Simulation summary

## trigonal BaScCoO6 [P312, no. 149]
r²SCAN results
mean density of states in a window of roughly ±0.2 eV centred on EF: 0.537 states/eV per atom
spin polarisation of the electronic states near the Fermi level: -100 %
largest local magnetic moment (spin contribution): 1.582 μB